Computed values

Crystal	Space group	System	Method	Result
tetragonal ordered InP<sub>0.25</sub>As<sub>0.25</sub>Sb<sub>0.5</sub>	No. 115	neutral In<sub>Sb</sub>, 32-atom cell	DFT-HSE06	computed HOMO-LUMO energy gap ΔE<sub>HL</sub> 0.000 eV
tetragonal BaFeP<sub>2</sub>Rh	No. 119	neutral Rh<sub>Fe</sub>, 25-atom cell	DFT-r2SCAN	mean outward relaxation of the nearest neighbours around the defect 0.118 Å; maximum host-atom displacement Δr<sub>max</sub> 0.130 Å
tetragonal Al<sub>2</sub>LaNiRh	No. 129	(100) facet, 6.4 Å film	DFT-r2SCAN	E<sub>vac</sub> − E<sub>F</sub> 3.74 eV
rhombohedral AsAu<sub>3</sub>Mg<sub>4</sub>	No. 166	-	DFT-HSE06	computed bandgap 0.00 eV